Computed values

V$_3$TeSe in Cmcm by DFT-LDA (remark: doubtful: it includes the strain energy of another functional's geometry) -> alloy formation enthalpy from the I4/mmm parent compounds V$_3$Te$_2$ and V$_3$Se$_2$ 0.406 meV atom⁻¹